The (001) surface plane of tetragonal InAs (indium monoarsenide) (P4_2/mnm) (8.6 Å thick film) was studied in PBEsol+D3(BJ) (remark: doubtful: it includes the strain energy of another functional's geometry), where its surface energy equals 0.7 J/m^2. Experimentally, InAs (F-43m) has a surface energy of 0.43 J/m² (single crystal, (110) face, indentation).
A neutral Mo vacancy in tetragonal Al2CuMo (P4/mmm) (32-atom supercell, referenced to the pure elements) was studied in HSE06 (remark: doubtful: it includes the strain energy of another functional's geometry), where its energy of formation equals 0.4 eV.